Computed values

BaCs3O8P2 in C2/m, No. 12 by HSE06 hybrid DFT => computed direct band gap 0.46 eV
Rb2S3Th in C2/m, No. 12 by r²SCAN+rVV10 => energy spacing of the two uppermost valence bands 0.13 eV
Ba2Ru3O9(OH) in P212121 by r2SCAN meta-GGA => hole effective mass along the a axis 6.2 m_0, hole mass along the b-axis 13 m_0, hole effective mass along c 45 m_0
double perovskite O6RuSr2Tb by r2SCAN meta-GGA => average Bader volume of Sr 16.5 Å³, average Bader volume of Tb 13.3 Å³, average Bader volume of Ru 9.7 Å³, average Bader volume of O 13.6 Å³